elementary step NH<sub>3</sub>(ads) + O(ads) → NH<sub>2</sub>(ads) + OH(ads) on η2-CuAl(001) (Al/Cu termination, axes b < c < a) by r²SCAN+rVV10//rev-vdW-DF2 (remark: the same calculation in rev-vdW-DF2 missed its lab check; a lower minimum lies just before the saddle; the top lies below the separated reactants or products) -> activation energy relative to the separately adsorbed reactants -0.06 eV
a single B adatom on monolayer 1T-HfS2 by DFT-PBEsol (remark: the same calculation in r2SCAN+rVV10 missed its lab check on barriers) -> E<sub>a</sub> for hopping along the fast-diffusion direction 0.823 eV
single Co adatom on a pseudomorphic Co bilayer on the Rh(111) surface by transition-state theory on PBEsol (remark: not checked against measurements; it's partly embedded in the top layer; the added element's arrangement is assumed) -> adatom hop rate per path along the easy diffusion direction at 25 °C 1.2e+07 s⁻¹, adatom hop rate per path along the easy diffusion direction at 100 °C 1.8e+08 s⁻¹, adatom hop rate per path along the easy diffusion direction at 250 °C 3.6e+09 s⁻¹, adatom hop rate per path along the easy diffusion direction at 400 °C 2e+10 s⁻¹
clean Ni(111), C atom (in C6H5CoO; bonded to H, 2 C and Co; one of 5 alike) of the adsorbed product of the step CoCp(CO)2 → Co(C5H5)(CO)* + CO*, at a coverage of 1.20/nm² by r²SCAN ΔSCF on r²SCAN+rVV10 geometries (remark: not checked against measurements; the product may have lower forms) -> core-level C 1s binding-energy shift (relative to C bonded to H, 2 C and Co in gaseous CoCp(CO)2, after adding the adsorbate-free surface's work function) -1.96 eV, initial-state part of the C 1s shift (relative to C bonded to H, 2 C and Co in gaseous CoCp(CO)2, after adding the adsorbate-free surface's work function) 0.38 eV, final-state (screening) part of the C 1s shift (relative to C bonded to H, 2 C and Co in gaseous CoCp(CO)2, after adding the adsorbate-free surface's work function) -2.34 eV
C in Fd-3m, Be on C's site next to O on C's site, charge -1, spin 1/2, about Cs symmetry, nucleus: O with 2 C at 1.45 Å and 1 Be at 1.62 Å, part of the defect, 2.07 Å from the atom with the most spin by DD-PBE0 on HSE06 geometries (remark: the sign means little, as η is near 1) -> ¹⁷O nuclear quadrupole coupling e²Qq/h -11.0 MHz
hydroxylated monoclinic-HfO<sub>2</sub>(001) slab with 7.6 nm⁻² bridging OH, recoil ejection of Hf from the surface, kick along the outward normal to the Hf atom, which has 6 Hf-O bonds to the surface and lies 1.70 Å below the highest atom, 1.06 nm² cell at 0 K, one trajectory after a recoil of 12.63 eV, the departing fragment being the kicked atoms with any ligands that hung on them, less any that have broken away by r²SCAN molecular dynamics (remark: may be off, as the trajectory didn't conserve energy well) -> maximum restoring force on the departing fragment 6.76 eV/Å, elevation gain of the outgoing fragment where the pull-back force peaks 0.48 Å
amorphous indium gallium zinc oxide with an atomic ratio of In:Ga:Zn = 3:2:1, Ga atom (bonded to 4 O at 1.82 to 1.89 Å) (the higher in coupling of 2 such), non-defective cell, melt-quench realization 7 by LAK on r²SCAN geometries (remark: such values missed their lab check; a learned potential made the glass) -> gallium-71 quadrupolar coupling C_Q 18.7 MHz
an extra Co atom in borophosphosilicate glass with three B and two P to 14 Si, charge +1, Fermi level at mid-gap, mean over cells' lowest sites by PBEsol on r²SCAN geometries (remark: not checked against measurements; the glass is a bond-switching model) -> E<sub>sol</sub> (ref. bulk Co) 2.77 eV, E<sub>sol</sub> (ref. free Co atom) -3.05 eV
α-aluminum oxide in R-3c, No. 167, Ca<sub>Al</sub>–C<sub>Al</sub> complex, charge +1, spin 1/2, about C1 symmetry, nucleus: O with 2 Al at 1.80 to 1.83 Å and 1 Ca at 2.08 Å, with the most spin by r²SCAN on HSE06 geometries (remark: a lower, rearranged state exists) -> ¹⁷O nuclear quadrupole coupling e²Qq/h -10.9 MHz, site spin magnetisation (Voronoi-cell integration) 0.611 electrons
ordered Mg<sub>0.25</sub>Zn<sub>0.75</sub>Se in P-43m, No. 215, Ag<sub>Zn</sub> center, alloy with ordered site occupancies by DFT-r2SCAN (remark: this charge state isn't settled) -> Bader charge on Ag for defect charge state q = +1 0.40 e
adsorbed SiH<sub>3</sub>CH<sub>3</sub> on the Si-terminated (111) surface of CoSi<sub>2</sub> at a preadsorbed Si coverage of 16.1 atoms nm⁻², simulation cell of 1.12 nm² in the surface plane by rev-vdW-DF2 (remark: this method missed its lab check on clean surfaces) -> adsorption energy (negative values indicate binding) -0.26 eV, ΔE<sub>ads</sub> relative to the clean surface (positive = weaker adsorption) 0.02 eV
O-vacancy–2H complex near the interface of an orthorhombic Hf<sub>0.5</sub>Zr<sub>0.5</sub>O<sub>2</sub>(100) layer on amorphous Al<sub>2</sub>O<sub>3</sub>, 0.0 Å into the a-Al<sub>2</sub>O<sub>3</sub> from interface 1 by HISS (remark: one site in one model; shallow levels aren't counted; the passivant doesn't stay bonded at the defect; a nearby site is lower; a lower state of another sort isn't counted; its depth differs with its charge) -> lowest-energy charge state with the Fermi level at the valence-band maximum of orthorhombic Hf<sub>0.5</sub>Zr<sub>0.5</sub>O<sub>2</sub> 4 e, favored charge state at E<sub>F</sub> = E<sub>C</sub> of orthorhombic Hf<sub>0.5</sub>Zr<sub>0.5</sub>O<sub>2</sub> -2 e
β-Mo<sub>2</sub>N, clean (001) surface, ordered monolayer of the carboxylic acid C7H6O2 (R-COOH → RCOO* + ½ H2, R = phenyl), coverage 3.69 molecules nm⁻², 2 per surface cell by rev-vdW-DF2 (remark: not checked against measurements; r2SCAN+rVV10's magnetism here may be an artefact) -> work function Φ of the uncoated substrate 4.14 eV
MgO in Fm-3m, Sc on Mg's site next to a vacancy of Mg, charge +1, spin 1, about C2v symmetry, nucleus: O with 5 Mg at 2.04 to 2.08 Å, 3.04 Å from the atom with the most spin, mean of 2 alike by DD-PBE0 on HSE06 geometries (remark: HSE06, which gave the structure, may spread the hole too far) -> ¹⁷O Fermi contact term -5.79 MHz, anisotropic ¹⁷O hyperfine coupling constant b (A∥ = a + 2b) -5.72 MHz, ¹⁷O nuclear quadrupole coupling e²Qq/h -0.83 MHz, site spin magnetisation (Voronoi-cell integration) 0.073 electrons
non-crystalline In-Ga oxide of metal composition In:Ga = 1:1, O atom (neighbours Ga at 1.84 Å (which has 4 O), Ga at 1.88 Å (3 O), In at 2.17 Å (6 O); 2.49 Å from the defect) at an O vacancy (charge 0; the missing O was bonded to 1 In and 2 Ga; nearest metals Ga at 1.5 Å, In at 1.6 Å, Ga at 2.6 Å, Ga at 3.3 Å and In at 3.4 Å), broadening = 1 eV, energy calibrated to expt. ZnO peak by r²SCAN with half a core hole (remark: not checked against measurements; a learned potential made the glass) -> O K-edge XAS peak cross-section (1st of 2 peaks) 0.94 Mb, cross section at the 2nd of 2 maxima in the O K-edge NEXAFS 1.03 Mb
La<sub>2</sub>Si<sub>2</sub>O<sub>7</sub> in non-crystalline form, one triplet O2 molecule, at one cell's bottleneck, in a ring of 3 La, 2 Si and 5 O atoms, centred 1.63 Å from the nearest atom of the undisturbed glass, closest contact O to O 2.34 Å by PBE0-D3(BJ) on r²SCAN+rVV10 geometries (remark: not checked against measurements; a learned potential made the glass; bonds of the glass change; the search can miss sites where the gas takes an electron or reacts; one of the path's saddles is unconfirmed, so the barrier may be too low; a lower path may be missing) -> percolation barrier for permeation through the glass, measured from the free gas 2.36 eV, diffusion barrier (highest point on the lowest-barrier path through the glass, relative to the lowest-energy site) 1.80 eV
migration of Zr along a Σ3 [1-10](111) symmetric tilt grain boundary in fcc-Cu by DFT-r2SCAN (remark: this method missed its lab check) -> sum of migration energy along [1-10] and any defect formation energy 1.50 eV, sum of migration energy along [11-2] and any defect formation energy 1.50 eV, change in diffusion activation energy from bulk to boundary (direction of lowest activation energy) -0.06 eV, activation energy in the easiest direction minus the bulk value, plus the segregation energy -0.01 eV
splitting of adsorbed Al(acac)(CH<sub>3</sub>) into Al(acac)* and CH<sub>3</sub>* on the (111) surface of platinum, acac: acetylacetonate by harmonic transition-state theory on r²SCAN+rVV10//rev-vdW-DF2 (remark: the same calculation in rev-vdW-DF2 missed its lab check on barriers) -> log10 of the forward rate coefficient in s⁻¹ at 200 °C 11.1, log10 of the forward rate coefficient in s⁻¹ at 300 °C 11.4, log10 of the forward rate coefficient in s⁻¹ at 400 °C 11.6, base-10 logarithm of the per-site reverse rate constant in s⁻¹ at 300 °C and unit coverages 8.1
aqueous-phase F⁻ + SiH<sub>3</sub>-SiH<sub>3</sub> step cleaving the Si-Si bond (cluster representation of silicon), 6 additional explicit water molecules, 1 M etchant, associative mechanism by LC-ωPBE-D3(BJ)/SMD//B3LYP-D4 (remark: this method missed its lab check; rough, as its top isn't a saddle) -> Gibbs free energy of activation ΔG‡ at 25 °C for the greatest climb from the reactants or any previously reached minimum 104.1 kJ mol⁻¹, per-bond log10 TST rate (rate in s⁻¹) for 1 M etchant at T = 25 °C -5.4
bare (0001)-oriented β-Si<sub>3</sub>N<sub>4</sub> surface, Si atom (in H2ISi; bonded to 2 H and I, and to N of the surface) of reacted SiH2I2 (split into H2ISi (on N and Si) and I (on Si)), at a coverage of 0.67/nm² by HSE06 ΔSCF on r²SCAN+rVV10 geometries (remark: not checked against measurements; the surface is metastable, as it has a lower form; other products may be lower) -> chemical shift of the silicon 2p3/2 binding energy relative to Si with 2 H and 2 I neighbours in SiH<sub>2</sub>I<sub>2</sub> vapour -0.73 eV
monoclinic zirconium dioxide in P2<sub>1</sub>/c, No. 14, N<sub>O</sub>–Ga<sub>Zr</sub> complex, charge +1, spin 1/2, on the O site with 3 Zr at a mean 2.09 Å, about C1 symmetry, nucleus: Zr with 6 O at 2.03 to 2.30 Å and 1 N at 2.23 Å, 2.23 Å from the atom with the most spin by PBEsol on HSE06 geometries (remark: this charge is never the stable one) -> quadrupole interaction constant eQV_zz/h for zirconium-91 -52.0 MHz, site spin magnetisation (Voronoi-cell integration) -0.009 electrons
AlGaS<sub>2</sub>Se monolayer of the α-In<sub>2</sub>Se<sub>3</sub> structure type, stacked S-Al-Se-Ga-S upward from the bottom, relaxed from a polar start, tetrahedral metal below and octahedral metal above by r²SCAN+rVV10 (remark: not checked against measurements; another form is lower than the polar one) -> computed energy gap 1.32 eV
tungsten in Pm-3n, No. 223, A15-type structure, fully relaxed shear deformation in the (001)[110] system by RPBE (remark: not checked against measurements; in r2SCAN an instability sets in before the peak) -> shear strain (engineering) at peak stress 42 %
ligand-exchange pathway from SnCl<sub>4</sub> + Ga(CH<sub>3</sub>)<sub>3</sub> to Sn(CH<sub>3</sub>)Cl<sub>3</sub> + Ga(CH<sub>3</sub>)<sub>2</sub>Cl in the gas phase by ωB97X-D3(BJ) -> reaction entropy ΔS<sub>r</sub> (298 K, 1 bar) 16.2 J/(mol K), change in zero-point energy on reaction 3.9 kJ mol⁻¹